Calculated properties

GaP (dopant: Zn, doping level: 1×10¹³/cm³, strain: +0.45%) was studied in VASP (r²SCAN) (remark: the next with an even envelope), where its energy separation to the next level equals 26.0 meV.
Within BEEF-vdW, K2ZrAs2 (space group P-3m1) is found to have an average volume per atom of 35 Å^3/atom.
Interstitial He in Zr4Cu7Al4 (space group P-43m) was studied in r2SCAN meta-GGA, where its interstitial helium binding energy equals -1.79 eV, its relaxation volume Ω_rel of an interstitial helium atom equals 4.1 Å³ and its ΔM_tot of the cell on adding one He atom equals 0.00 Bohr magnetons.
Within HSE06 hybrid DFT, tetragonal SrAgSb (space group P4/nmm, tetragonal) is found to have a computed band gap of 0.2 eV.
Within r2SCAN meta-GGA, TiNb4NiSn2 (space group I4/mcm) is found to have a net magnetization of 0.0 Bohr magnetons per atom.
rhombohedral BiRhO3 (space group R-3, rhombohedral) was studied in r2SCAN meta-GGA, where its average volume per atom equals 15 Å^3/atom.
Within VASP (PBEsol with hybrid band edges), a crystal of MoTe2 grown at anion share 0.6 and a temperature of 475 °C, with niobium doping of 10^18.5 per cm³ is found to have a log₁₀ of the valence-band hole concentration in cm⁻³ of 18.11, a common logarithm of the solubility per cubic centimeter of 20.41 and a supersaturation (μ − μ_sat) of -0.555 eV.
Within r²SCAN+rVV10, CePdP (space group P63/mmc) is found to have a density ρ of 7.59 g/cm^3, an energy above the convex hull of competing phases of -73 meV per atom, a cohesion energy of 5.48 eV atom⁻¹ and a DOS(EF) of 0.34 per eV per atom.